Computed values

Rh(EtCp)(chd) adsorbed on Rh(211) precovered with 7.3 CO per nm², 1.78 nm² cell, chd: 1,3-cyclohexadiene by rev-vdW-DF2 -> shortest bond from adsorbate Rh to surface Rh 2.62 Å, shortest C–Rh bond length between adsorbate and surface 2.16 Å, maximum C-C bond length within the adsorbate 1.54 Å, length of the longest Rh-C bond within the adsorbed species 2.53 Å